- Pt2AuB (R-3m): r2SCAN principal EFG component V_zz at the Pt site -9.14 ×10²¹ V/m², EFG asymmetry (Pt) 0.00, principal EFG component V_zz at the Au site -18.4 ×10²¹ V/m², EFG asymmetry (Au) 0.00, Au NQCC (absolute value) 244 MHz, highest nuclear quadrupole resonance frequency of gold 122 MHz
- Ta2Te2Se (C2/m): r2SCAN+rVV10 second-order elastic constant C25 1.2 GPa
- Pb(OH)I (Pnma), H vacancy, in equilibrium with the phases into which the crystal would decompose: r2SCAN with HSE06 band edges (remark: further charges may be stable) formation energy E_f of the defect with charge +1 for a Fermi level at the top of the valence band 1.09 eV
- Sr2Pt2Bi3 (C2/m): r2SCAN+rVV10 principal EFG component V_zz at the Pt site -5.09 ×10²¹ V/m², EFG asymmetry (Pt) 0.53
- EuGa2 (Imma): r2SCAN+U Curie–Weiss θ 37 K
- PdAuGa4 (P4/mmm): r2SCAN principal EFG component V_zz at the Au site -2.95 ×10²¹ V/m², EFG asymmetry (Au) 0.00
- Cu2MgIn2S5 (Cm): GW (G₀W₀@r2SCAN) calculated direct gap E_g^dir 1.23 eV, calculated electronic band gap E_g with SOC included 1.23 eV, calculated direct gap E_g,dir with spin-orbit coupling included 1.23 eV
- ZnNi2IrO6 (R3): r2SCAN Curie temperature (Tc) 284 K, mean-field transition temperature T_MF 432 K, Curie–Weiss θ -565 K, energy span of the magnon dispersion 144 meV, spin-wave stiffness constant D 1000 meV Å², exchange stiffness A 3.9 pJ/m
- CaSnO3 (R-3), holes: HSE06 + SOC Seebeck coefficient α for a doping density of 1e+18/cm³ at 600 K 884 uV/K, Seebeck coefficient α for a doping density of 1e+19/cm³ at 600 K 685 uV/K, Seebeck coefficient α for a doping density of 1e+20/cm³ at 600 K 487 uV/K, Seebeck coefficient α for a doping density of 1e+21/cm³ at 600 K 288 uV/K
- Ba2RhAuAs2 (P-6m2): r2SCAN T_N 18 K, mean-field transition temperature T_MF 116 K, Curie–Weiss θ 113 K
- Eu2IrGa3 (P63/mmc): r2SCAN principal EFG component V_zz at the Ir site -4.85 ×10²¹ V/m², EFG asymmetry (Ir) 0.34
- Co2Pd9Au (P4/mmm): r2SCAN principal EFG component V_zz at the Co site -2.69 ×10²¹ V/m², EFG asymmetry (Co) 0.00, Co NQCC (absolute value) 27.3 MHz, highest nuclear quadrupole resonance frequency of cobalt 5.85 MHz, principal EFG component V_zz at the Au site 2.21 ×10²¹ V/m², EFG asymmetry (Au) 0.00
- InSn2Se4 (I-42d): r2SCAN+rVV10 In root mean square displacement (1D RMSD) at 298 K 0.146 Å, Sn root mean square displacement (1D RMSD) at 298 K 0.128 Å, Se root mean square displacement (1D RMSD) at 298 K 0.128 Å
- Ir2NbGa (P4/mmm): r2SCAN Nb NQCC (absolute value) 2.12 MHz, highest nuclear quadrupole resonance frequency of niobium 0.353 MHz
- RbUS2 (R-3m): HSE06 calculated direct gap E_g^dir 0.41 eV
- W(110) on LaScO3(010) (orthorhombic perovskite structure): r2SCAN+rVV10 with HSE06 band edges Φ_Bn 2.25 eV
- RbAuCl4 (C2/c): r2SCAN+rVV10 Au NQCC (absolute value) 46.7 MHz, highest nuclear quadrupole resonance frequency of gold 24.6 MHz
- Ca3Au2Pb3 (P-62m): r2SCAN visible transmittance T_vis at a film thickness of 10 nm 41 %
- TaRhIr (P63/mmc): r2SCAN principal EFG component V_zz at the Ir site -14.3 ×10²¹ V/m², EFG asymmetry (Ir) 0.00, Ir NQCC (absolute value) 282 MHz, highest nuclear quadrupole resonance frequency of iridium 141 MHz
- CuGaTeSe (R3m): r2SCAN+rVV10 Cu root mean square displacement (1D RMSD) at 0 K 0.051 Å, Ga root mean square displacement (1D RMSD) at 0 K 0.047 Å, Te root mean square displacement (1D RMSD) at 0 K 0.040 Å, Se root mean square displacement (1D RMSD) at 0 K 0.044 Å
- Sr5Au2Ga (I4/mcm): r2SCAN Ga NQCC (absolute value) 2.53 MHz, highest nuclear quadrupole resonance frequency of gallium 1.26 MHz
- cubic ZnGa2O4(100) with a hexagonal Tc(10-10) overlayer: r2SCAN+rVV10 dipole-induced potential shift at the interface -0.93 eV
- Rh3Se8 contact on 6H-SiC(0001): r2SCAN with HSE06 band edges (remark: this method failed its lab check) Φ_Bn 0.42 eV, Φ_Bp 2.49 eV
- NASICON-type PbTi4(PO4)6, holes in the valence band: HSE06 + SOC Seebeck coefficient α for a doping density of 1e+18/cm³ at room temperature 598 uV/K, Seebeck coefficient α for a doping density of 1e+19/cm³ at room temperature 401 uV/K, Seebeck coefficient α for a doping density of 1e+20/cm³ at room temperature 212 uV/K
- Rb4AgAuP2 (C2/m), 197Au Mössbauer effect: r2SCAN+rVV10 ΔE_Q(Au) -6.19 mm/s, principal EFG component V_zz at the Au site -58.2 ×10²¹ V/m², EFG asymmetry (Au) 0.09
- BaSrAu (C2/m): r2SCAN+rVV10 (ρλ)_max (worst transport axis) 133 ×10⁻¹⁶ Ω m²
- NiPt6Cu2 (Fmmm): r2SCAN + SOC Ni orbital moment for magnetization along the c axis -0.023 μB, local orbital moment on Ni for spin quantisation along the a axis -0.005 μB
- BiZn2VO6 (P-1), Pb on Bi's site, in the growth that favours it most: r2SCAN with HSE06 band edges formation energy E_f of the defect with charge +1 for a Fermi level at the top of the valence band 0.32 eV
- Ti2SnO6 (P-31m), Ti vacancy: HSE06 (remark: further charges may be stable) (2+/+) level relative to the valence band maximum 0.18 eV, (2+/+) level's depth below the conduction band minimum 3.29 eV
- Sr2TaN3 (C2/c), native Ta interstitial, growth conditions giving the lowest defect formation energy: r2SCAN with HSE06 band edges formation energy E_f of the defect with charge +2 for a Fermi level at the top of the valence band -0.60 eV
- Hf2Ir2Au (P4/mbm), 197Au Mössbauer effect: r2SCAN ΔE_Q(Au) 2.87 mm/s, principal EFG component V_zz at the Au site 27.1 ×10²¹ V/m², EFG asymmetry (Au) 0.00
- Mg3In2S6 (R3): r2SCAN+rVV10 Mg root mean square displacement (1D RMSD) at 0 K 0.061 Å, In root mean square displacement (1D RMSD) at 0 K 0.043 Å, S root mean square displacement (1D RMSD) at 0 K 0.056 Å